{"compound": "MoSi₇C₈", "space_group": "P3m1, trigonal", "system": "Ge dopant on a Si site (site 3 of 7), 4.76% Ge doping", "method": "r2SCAN", "lattice constant a [Å]": 3.094, "lattice constant c [Å]": 20.67, "mean distance from the doped site to its 4 nearest neighbours [Å]": 1.963, "change in volume per atom [%]": 0.584}
{"compound": "Pt₂PdF₉", "space_group": "P321, trigonal", "method": "PBEsol", "remark": "doubtful: the cell and its end members may not have kept one structure", "energy of mixing from PdF3 and PtF3 in the P321 structure [meV/atom]": -58.52}
{"compound": "NbTiHf₂Si₈", "space_group": "Pm, monoclinic", "method": "r2SCAN+SOC", "density of states within about 0.4 eV of the Fermi level [states/eV per atom]": 0.337}
{"compound": "CsS₃", "space_group": "P1̄, triclinic", "method": "HSE06", "computed smallest direct gap [eV]": 2.965}
{"compound": "MoW₂", "space_group": "I4/mmm, tetragonal", "system": "(101)-oriented surface, 11.9 Å thin film", "method": "EAM (force field)", "surface energy [J/m2]": 2.9}
{"compound": "Y₂CBr₂", "space_group": "R3̄m, rhombohedral", "method": "HSEsol+SOC", "mean electron mass [m_e]": 0.52}
{"compound": "Mg₂B", "space_group": "P3̄m1, trigonal", "system": "(112̄0)-oriented surface, 7.8 Å thin film", "method": "r2SCAN", "mean distance to the nearest neighbour [Å]": 2.387, "distance between the film's outermost nuclei [Å]": 6.675, "shortest distance between two atoms [Å]": 1.601}
{"compound": "USeO₅", "space_group": "P2₁/m, monoclinic", "method": "r2SCAN+D4", "remark": "doubtful: it includes the strain energy of another functional's geometry", "energy of formation [eV/atom]": -2.2, "experimental value": "formation enthalpy -1522 kJ/mol (298.15 K)"}
{"compound": "Si3C2Ge", "space_group": "C222", "system": "neutral Ge-on-Si antisite (next to 3 C and 1 Ge), 24-atom cell, from the pure elements", "method": "optB88-vdW", "remark": "doubtful: it includes the strain energy of another functional's geometry", "defect formation energy [eV]": 0.9}
{"compound": "Np", "space_group": "Pnma", "system": "(001) surface, 5.9 Å film", "method": "r2SCAN", "density of states within about 0.2 eV of the Fermi level [states/eV per atom]": 2.291}
{"compound": "Sc₃S₂", "space_group": "R3̄m, rhombohedral", "method": "optB86b-vdW", "density of states within about 0.2 eV of the Fermi level [states/eV per atom]": 0.961}
{"compound": "Ni₃Fe₂Mn", "space_group": "P4/mmm, tetragonal", "system": "Cu dopant on a Ni site (site 3 of 4), 16.7% Cu doping", "method": "HSE06", "density of states within about 0.4 eV of the Fermi level [states/eV per atom]": 0.390, "spin polarisation near the Fermi level [%]": -48.09, "net spin moment of the cell [μB]": 22.8, "largest spin moment on one atom [μB]": 3.799}
{"compound": "InAgGeO₄", "space_group": "I4̄, tetragonal", "system": "neutral native O interstitial, 28 atoms per supercell", "method": "HSE06", "remark": "doubtful", "computed widest gap near the Fermi level [eV]": 0.736}
{"compound": "V₂Te₃", "space_group": "C2/m, monoclinic", "method": "r2SCAN+D3(BJ)", "energy of formation [eV/atom]": -0.4}
{"compound": "AsTe₂", "space_group": "P3̄m1, trigonal", "system": "(101̄0)-oriented surface, 14.3 Å thin film", "method": "HISS", "remark": "doubtful: it includes the strain energy of another functional's geometry", "surface energy [J/m2]": 0.1}
{"compound": "AlGa₂AsSe₃", "space_group": "Cm, monoclinic", "system": "(010)-oriented surface, 3.9 Å thin film", "method": "PBEsol", "ionization energy [eV]": 6.0}
{"compound": "AlCaSiN₃", "space_group": "P2₁, monoclinic", "system": "(100)-oriented surface, 14.7 Å thin film", "method": "PBEsol", "surface energy [J/m2]": 1.6}
{"compound": "AlGa₄Au₃Ca₂", "space_group": "C222, orthorhombic", "system": "In dopant on a Ga site (site 2 of 3), sublattice concentration 1/12", "method": "PBEsol", "substitution energy [eV]": 0.2}
{"compound": "Cu₄Ti", "space_group": "Pnma, orthorhombic", "system": "(001)-oriented surface, 6.4 Å thin film", "method": "EAM (force field)", "surface energy [J/m2]": 1.6}
{"compound": "La6As2SbBiP2", "space_group": "C2/m", "method": "BEEF-vdW", "remark": "doubtful: it includes the strain energy of another functional's geometry", "energy of formation [eV/atom]": -1.4}
{"compound": "NbTe₂Se", "space_group": "Pm, monoclinic", "method": "rev-vdW-DF2", "energy of formation [eV/atom]": -0.4}
{"compound": "Pd₂WNbSi₂", "space_group": "P2₁/m, monoclinic", "method": "r2SCAN", "lattice constant a [Å]": 6.451, "lattice constant b [Å]": 3.677, "lattice constant c [Å]": 7.455, "density [g/cm³]": 10.25, "mean distance to the nearest neighbour [Å]": 2.469, "β of the conventional cell [°]": 90.88}
{"compound": "Sc4AuGa3", "space_group": "P4/mmm", "system": "(110) surface, 4.7 Å film", "method": "PBEsol", "work function [eV]": 3.8}
{"compound": "SnCs₂Br₄I₂", "space_group": "I4/mmm, tetragonal", "system": "(101)-oriented surface, 12.8 Å thin film", "method": "r2SCAN+rVV10", "surface energy [J/m2]": 0.1}
{"compound": "PtAl", "system": "(110) film, about 9 Å thick", "method": "LDA", "work function [eV]": 4.9}
{"compound": "CuScGe", "space_group": "P6̄2m, hexagonal", "system": "(101̄0)-oriented surface, 11.1 Å thin film", "method": "vdW-DF", "density of states within about 0.2 eV of the Fermi level [states/eV per atom]": 0.296}
{"compound": "TiTaAlN", "space_group": "P-6m2", "system": "neutral N vacancy, 32-atom cell", "method": "r2SCAN", "density of states within about 0.4 eV of the Fermi level [states/eV per atom]": 0.418}
{"compound": "RbCa2Cl5", "space_group": "Immm", "system": "neutral Cl vacancy (3-fold site), 32-atom cell", "method": "DD-RSH-CAM", "computed widest gap near the Fermi level [eV]": 4.858, "computed gap between filled and empty levels [eV]": 2.334, "net spin moment of the cell [μB]": 1, "largest spin moment on one atom [μB]": 0.044}
{"compound": "Fe₂NbBa₃O₉", "space_group": "P3̄m1, trigonal", "method": "r2SCAN+rVV10", "remark": "doubtful: the average over energy may be far from the value at the Fermi level itself, and can even change the other way", "density of states within about 0.4 eV of the Fermi level [states/eV per atom]": 0.152, "spin polarisation near the Fermi level [%]": 38.39}
{"compound": "Au₂Zr", "system": "slab cut parallel to the (100) plane, ~7 Å thick, outermost Au replaced by Ag", "method": "HSE12s", "computed band gap [eV]": 0.0}
{"compound": "HgCd₃SSe₃", "space_group": "Amm2, orthorhombic", "method": "MACE-MPA-0 (machine-learned potential)", "energy of formation [eV/atom]": -0.5}
{"compound": "Cu₂Sr₅O₈", "space_group": "I4/mmm, tetragonal", "system": "neutral missing Sr atom (site 2 of 2), 45 atoms per supercell", "method": "r2SCAN", "net spin moment of the cell [μB]": 1.966, "largest spin moment on one atom [μB]": 0.230}